Compound	Case	Theory	Remark	Intrinsic coercive field from the maximum slope of the switching path, forward [MV/cm]	Ideal coercive field from the steepest point of the switching energy profile, backward [MV/cm]
polar Pca2₁ HfO2 containing Ho on 12.5% of cation sites together with compensating O-site vacancies on 3.12% of O sites	stress-free, one SQS (Hf28Ho4O62), homogeneous switching, polar layers become spacers and spacers become polar	r²SCAN+rVV10	this method missed its lab check; real films switch at far lower fields	9.5	3.8
wurtzite GaN co-doped with Mg (25% of cation sites) and Ge (25% of cation sites)	fully relaxed, one Ga24Mg12Ge12N48 SQS, uniform switching through the layered hexagonal (P6_3/mmc) structure	DFT (r2SCAN)	the same calculation in r2SCAN+rVV10 missed its lab check; real films switch at far lower fields	39.6	38.2
Sc/H co-substituted polar orthorhombic HfO2, Sc at 6.25% of the cation sublattice and H at 3.12% of the anion sublattice	stress-free, one SQS (Hf30Sc2O62H2), homogeneous switching, polar layers become spacers and spacers become polar	r²SCAN+rVV10	this method missed its lab check; another path to the same state is lower; real films switch at far lower fields	18.8	15.8
polar Pca2₁ Hf0.75Zr0.25O2 containing Y on 12.5% of cation sites together with compensating O-site vacancies on 3.12% of O sites	unstressed, one Hf21Zr7Y4O62 SQS, uniform polarization inversion, SA-type oxygen displacement across the cation planes, Pbcm structure on the path	DFT-PBEsol	the same calculation in r2SCAN+rVV10 missed its lab check; real films switch at far lower fields	23.0	30.3